Calculations on a Sb atom occupying a N lattice site (Sb_{N}) in β-Si3N4 (space group P6_3/m) (charge +1, spin 1/2, on the N site with 3 Si at a mean 1.74 Å, about Cs symmetry, nucleus: N with 3 Si at 1.72 to 1.76 Å, 2.87 Å from the atom with the most spin, mean of 2 alike) with HSE06 (remark: this charge is never the stable one) yield a principal ¹⁴N hyperfine value (smallest in size) of 9.44 MHz, a principal ¹⁴N hyperfine value (middle in size) of 9.57 MHz, a principal ¹⁴N hyperfine value (largest in size) of 17.6 MHz and a core-polarization part of the isotropic ¹⁴N hyperfine coupling of -2.45 MHz.